Calculations on the surface reaction SiH$_{2}$Br$_{2}$* → SiHBr$_{2}$* + H* over ZrSi$_{2}$(021), Si-terminated, axes c < a < b with r2SCAN+rVV10//rev-vdW-DF2 (remark: not checked against measurements) yield a ΔE of reaction with adsorbates at infinite separation of -1.42 eV.
Calculations on the (101) surface of IrSi (Pnma) (MnP-type structure (b < a < c), 16.6 Å slab relaxed in a 1×1 cell, cleaved between atomic planes 0.98 Å apart, Si-terminated on both sides, Ir atom 0.40 Å below the outermost atom) with DFT (r2SCAN) yield a vertical shift from the bulk lattice site (positive towards the vacuum) of -0.09 Å, a lateral atomic relaxation from the bulk-truncated position of 0.04 Å, a q$_{Bader}$ of -1.09 e and a nearest Ir–Si separation of 2.453 Å.
Calculations on one impact of a neutral 35 eV Ar atom on clean Ru(0001) (normal incidence, aimed 0.1 Å from the topmost Ru atom, impact parameters 0.10 Å to top-layer Ru and 1.48 Å to Ru lying 2.0 Å below the top, slab temperature 0 K, at maximum force on the projectile) with RPBE on r2SCAN geometries (remark: not checked against measurements; one trajectory, not a mean) yield a potential energy V (zero for the slab at rest with the projectile far away) of 26.68 eV.
With r2SCAN on r2SCAN+rVV10 geometries, we obtain for an N atom (bonded to 2 C and Sn; N-C 1.44 to 1.45 Å, N-Sn 2.03 Å; one of 2 alike) of intact adsorbed Sn(NMe2)4 on bare TiN(100) (coverage 0.86 per nm²) (remark: at best metastable, as a reacted form is lower; the hole is probably overscreened in this small cell) an atoms-in-molecules (AIM) charge on N with the core vacancy present and its charge counted of -1.19 e and an extra electrons in the adsorbate's Bader volumes with the core hole relative to the ground state (overestimate of charge transfer) of 0.92.